PBEsol on rescaled r2SCAN geometries gives (100) cleavage with H occupying interstitial sites on the fracture plane in molybdenum in Im-3m, cubic (1 H per 4 primitive in-plane unit cells (planar density 2.52 × 10¹⁴ cm⁻²), electrically neutral cell, fracture plane between layers initially 1.58 Å apart) (remark: may be of another magnetic state) a change in the relaxed work of separation per H atom (its segregation energy from the crystal to the new surface, negative if it embrittles) of -1.30 eV and a relative change in the relaxed work of separation (from the pure crystal's) of -7.5 %.